At the M06-2X level, Zr₂PtS₆ (space group P-31m) shows an onset of strong absorption (10 per μm) of 4.639 eV, a reflectance at 589 nm of 20.28 %, a refractive index at 589 nm of 2.639, an extinction coefficient at 589 nm of 0.000, a refractive index at 193 nm of 2.399 and an extinction coefficient at 193 nm of 1.736.

At the r2SCAN+rVV10 level, tetrachlorosilane (space group I-43m) (under 0.5 GPa pressure) shows an onset of strong absorption (10 per μm) of 6.886 eV, a reflectance at 589 nm of 6.485 %, a refractive index at 589 nm of 1.683, an extinction coefficient at 589 nm of 0.000, a refractive index at 193 nm of 2.074 and an extinction coefficient at 193 nm of 0.002.

According to HSE06, Cu₂SO₃ (space group P2₁/c) (+0.8% isotropic strain within the (010) plane) has an onset of strong absorption (10 per μm) of 3.744 eV, a reflectance at 589 nm of 13.53 %, a refractive index at 589 nm of 2.164, an extinction coefficient at 589 nm of 0.000, a refractive index at 193 nm of 1.947 and an extinction coefficient at 193 nm of 0.913.

According to TM, Cd5S4Se (space group I4/m) has an onset of strong absorption (10 per μm) of 2.634 eV, a reflectance at 589 nm of 30.73 %, a refractive index at 589 nm of 3.478, an extinction coefficient at 589 nm of 0.174, a refractive index at 193 nm of 1.556 and an extinction coefficient at 193 nm of 1.867.

According to r²SCAN, CaHfPb₂O₆ (space group F-43m) has an onset of strong absorption (10 per μm) of 4.047 eV, a reflectance at 589 nm of 16.49 %, a refractive index at 589 nm of 2.368, an extinction coefficient at 589 nm of 0.000, a refractive index at 193 nm of 2.055 and an extinction coefficient at 193 nm of 1.204.

At the HLE17 level, SrZrTeO₆ (space group P312) (under 9 GPa pressure) shows an onset of strong absorption (10 per μm) of 4.616 eV, a reflectance at 589 nm of 9.713 %, a refractive index at 589 nm of 1.905, an extinction coefficient at 589 nm of 0.000, a refractive index at 193 nm of 2.087 and an extinction coefficient at 193 nm of 0.443.

At the Hartree-Fock level, Na₂CdBr₄ (space group Cmmm) shows an onset of strong absorption (10 per μm) of 11.42 eV, a reflectance at 589 nm of 4.008 %, a refractive index at 589 nm of 1.501, an extinction coefficient at 589 nm of 0.000, a refractive index at 193 nm of 1.569 and an extinction coefficient at 193 nm of 0.000.

According to evGW0@PBEsol, SrCaS4 (space group P4/nbm) has an onset of strong absorption (10 per μm) of 4.206 eV, a reflectance at 589 nm of 15.79 %, a refractive index at 589 nm of 2.319, an extinction coefficient at 589 nm of 0.000, a refractive index at 193 nm of 2.886 and an extinction coefficient at 193 nm of 2.065.

According to r²SCAN, BeZn3TeS3 (space group R3m) (Cm order with 50% unlike pairs) has an onset of strong absorption (10 per μm) of 3.718 eV, a reflectance at 589 nm of 20.67 %, a refractive index at 589 nm of 2.667, an extinction coefficient at 589 nm of 0.041, a refractive index at 193 nm of 2.631 and an extinction coefficient at 193 nm of 2.516.

At the revPBE0 level, Pb₅Ge₃O₈ (space group I4mm) (remark: doubtful: the result may have an error that comes from the set-up or the analysis) shows an onset of strong absorption (10 per μm) of 3.545 eV.

At the vdW-DF2 level, InB4P3Sb2 (space group R3m) (remark: doubtful: so small a gap may close between the k-points) shows an onset of strong absorption (10 per μm) of 2.112 eV, a reflectance at 589 nm of 37.95 %, a refractive index at 589 nm of 4.154, an extinction coefficient at 589 nm of 0.459, a refractive index at 193 nm of 1.442 and an extinction coefficient at 193 nm of 2.782.

According to HSE06, CdZnTe₂ (space group P-4m2) (under uniaxial strain of +3% in the [110] direction, other dimensions fixed) has an onset of strong absorption (10 per μm) of 2.917 eV, a reflectance at 589 nm of 24.84 %, a refractive index at 589 nm of 2.972, an extinction coefficient at 589 nm of 0.204, a refractive index at 193 nm of 1.996 and an extinction coefficient at 193 nm of 1.838.

At the mBJ level, cesium hexafluoroiodate(V) (space group R-3m) shows an onset of strong absorption (10 per μm) of 4.802 eV, a reflectance at 589 nm of 4.516 %, a refractive index at 589 nm of 1.540, an extinction coefficient at 589 nm of 0.000, a refractive index at 193 nm of 1.179 and an extinction coefficient at 193 nm of 0.000.

At the HSE06 level, PbTiGeO₅ (space group C2/c) (under 8 GPa pressure) shows an onset of strong absorption (10 per μm) of 3.753 eV, a reflectance at 589 nm of 15.66 %, a refractive index at 589 nm of 2.310, an extinction coefficient at 589 nm of 0.000, a refractive index at 193 nm of 2.290 and an extinction coefficient at 193 nm of 0.918.

According to r²SCAN, RhBiSe (space group P2₁3) (under 1.5 GPa pressure) has an onset of strong absorption (10 per μm) of 1.052 eV, a reflectance at 589 nm of 52.42 %, a refractive index at 589 nm of 4.034, an extinction coefficient at 589 nm of 2.928, a refractive index at 193 nm of 1.204 and an extinction coefficient at 193 nm of 1.629.

At the r²SCAN level, KTlBa₂Br₆ (space group R3) shows an onset of strong absorption (10 per μm) of 4.911 eV, a reflectance at 589 nm of 8.152 %, a refractive index at 589 nm of 1.799, an extinction coefficient at 589 nm of 0.000, a refractive index at 193 nm of 1.988 and an extinction coefficient at 193 nm of 1.061.

At the PBEsol0 level, RbLiGeF₆ (space group P312) shows an onset of strong absorption (10 per μm) of 10.09 eV, a reflectance at 589 nm of 2.105 %, a refractive index at 589 nm of 1.339, an extinction coefficient at 589 nm of 0.000, a refractive index at 193 nm of 1.385 and an extinction coefficient at 193 nm of 0.000.

At the PBEsol level, K₂Cu₂TiSe₄ (space group C222) shows an onset of strong absorption (10 per μm) of 2.045 eV, a reflectance at 589 nm of 32.27 %, a refractive index at 589 nm of 3.538, an extinction coefficient at 589 nm of 0.550, a refractive index at 193 nm of 1.971 and an extinction coefficient at 193 nm of 1.438.

According to DD-RSH-CAM, AgH4WNS4 (space group I-4) has an onset of strong absorption (10 per μm) of 3.386 eV, a reflectance at 589 nm of 17.89 %, a refractive index at 589 nm of 2.466, an extinction coefficient at 589 nm of 0.000, a refractive index at 193 nm of 2.162 and an extinction coefficient at 193 nm of 0.867.

At the HSE06 level, Cu₂CoI₄ (space group Fmm2) (+0.75% isotropic strain within the (001) plane) shows an onset of strong absorption (10 per μm) of 2.709 eV, a reflectance at 589 nm of 17.63 %, a refractive index at 589 nm of 2.448, an extinction coefficient at 589 nm of 0.000, a refractive index at 193 nm of 2.484 and an extinction coefficient at 193 nm of 0.727.

At the r²SCAN level, MgCs₂SiTeSe₃ (space group Cm) shows an onset of strong absorption (10 per μm) of 3.464 eV, a reflectance at 589 nm of 15.96 %, a refractive index at 589 nm of 2.331, an extinction coefficient at 589 nm of 0.000, a refractive index at 193 nm of 2.021 and an extinction coefficient at 193 nm of 1.952.

According to LDA, Ruddlesden-Popper Ba2SnO4 (space group I4/mmm) (+2% uniaxial strain along [110]) has an onset of strong absorption (10 per μm) of 3.892 eV, a reflectance at 589 nm of 14.49 %, a refractive index at 589 nm of 2.229, an extinction coefficient at 589 nm of 0.000, a refractive index at 193 nm of 2.240 and an extinction coefficient at 193 nm of 1.049.

According to HSE06+D3, orthorhombic silicon disulfide (-4.5% (010) biaxial strain, out-of-plane dimension fixed) has an onset of strong absorption (10 per μm) of 5.154 eV, a reflectance at 589 nm of 12.57 %, a refractive index at 589 nm of 2.098, an extinction coefficient at 589 nm of 0.000, a refractive index at 193 nm of 2.830 and an extinction coefficient at 193 nm of 0.336.

At the MS2 level, Hg₃PbS₂Se₂ (space group Cmm2) shows an onset of strong absorption (10 per μm) of 1.648 eV, a reflectance at 589 nm of 35.06 %, a refractive index at 589 nm of 3.554, an extinction coefficient at 589 nm of 1.073, a refractive index at 193 nm of 1.819 and an extinction coefficient at 193 nm of 1.497.

At the r²SCAN level, Cs₂PbZn₂S₄ (space group C2/m) (+1.6% isotropic strain within the (001) plane) shows an onset of strong absorption (10 per μm) of 3.288 eV, a reflectance at 589 nm of 19.04 %, a refractive index at 589 nm of 2.549, an extinction coefficient at 589 nm of 0.001, a refractive index at 193 nm of 1.748 and an extinction coefficient at 193 nm of 1.194.

At the LDA level, LuSiO (space group R-3m) shows an onset of strong absorption (10 per μm) of 1.754 eV, a reflectance at 589 nm of 39.33 %, a refractive index at 589 nm of 4.078, an extinction coefficient at 589 nm of 1.049, a refractive index at 193 nm of 1.355 and an extinction coefficient at 193 nm of 1.880.

At the r²SCAN level, post-perovskite MgGeO3 (space group Cmcm) (+1% biaxial strain in the (100) plane) shows an onset of strong absorption (10 per μm) of 5.111 eV, a reflectance at 589 nm of 10.06 %, a refractive index at 589 nm of 1.929, an extinction coefficient at 589 nm of 0.000, a refractive index at 193 nm of 2.207 and an extinction coefficient at 193 nm of 0.297. Experiment gives unstrained MgGeO3 (phase not stated) a refractive index of 1.755 (at 589 nm, middle principal value).

At the HSE06 level, CaLi₄P₂ (space group R-3m) shows an onset of strong absorption (10 per μm) of 3.065 eV, a reflectance at 589 nm of 23.68 %, a refractive index at 589 nm of 2.896, an extinction coefficient at 589 nm of 0.000, a refractive index at 193 nm of 1.993 and an extinction coefficient at 193 nm of 1.982.

At the HSE06 level, AlGaN2 (space group P-3m1) shows an onset of strong absorption (10 per μm) of 5.639 eV, a reflectance at 589 nm of 16.26 %, a refractive index at 589 nm of 2.352, an extinction coefficient at 589 nm of 0.000, a refractive index at 193 nm of 3.095 and an extinction coefficient at 193 nm of 0.414.

According to HSE06, Zr2Pd2InP (space group I-42d) (+2.25% biaxial strain in the (100) plane) has an onset of strong absorption (10 per μm) of 1.364 eV, a reflectance at 589 nm of 50.14 %, a refractive index at 589 nm of 4.836, an extinction coefficient at 589 nm of 2.177, a refractive index at 193 nm of 1.905 and an extinction coefficient at 193 nm of 2.385.

According to TASK, In₄Al₂Sb₃As₃ (space group P-4m2) (+2.4% (001) biaxial strain, out-of-plane dimension fixed) has an onset of strong absorption (10 per μm) of 2.038 eV, a reflectance at 589 nm of 32.74 %, a refractive index at 589 nm of 3.586, a refractive index at 193 nm of 1.364 and an extinction coefficient at 193 nm of 2.371.

At the SCAN level, TlTaF₈ (space group Amm2) shows an onset of strong absorption (10 per μm) of 4.387 eV, a reflectance at 589 nm of 7.391 %, a refractive index at 589 nm of 1.747, an extinction coefficient at 589 nm of 0.000, a refractive index at 193 nm of 1.697 and an extinction coefficient at 193 nm of 0.287.